{"compound": "HfSn3O8", "space_group": "Pmmm, No. 47", "method": "DFT-PBE", "longest distance from Hf to its first shell of neighbours [Å]": 2.098}
{"compound": "ferroelectric LiNbO3", "system": "uniaxially strained by +0.5% along [1-100]", "method": "DFT-PBE", "mean transverse strain [%]": -0.126}
{"compound": "Rb4SeS4", "space_group": "P-43m, No. 215", "method": "revTPSS", "mean electron effective mass [electron masses]": 1.79}
{"compound": "Co3Mn2S2", "space_group": "R-3m, No. 166", "method": "DFT (LDA)", "net magnetic moment [μB per atom]": 1.04}